At the HSE level, Se at the Cl position in elpasolite Cs2NaBiCl6 (site fraction 1/18) (remark: doubtful: the cell's symmetry or starting geometry may have kept it from a lower structure) shows a calculated occupied-unoccupied gap of 0.000 eV.
According to DD-r2SCANH, W at the Hf position in polar orthorhombic HfO2 (Pca21) (site fraction 1/8) has a calculated occupied-unoccupied gap of 3.654 eV, a cell spin magnetic moment of 2 μ_B and a largest on-site spin moment of 1.150 μ_B.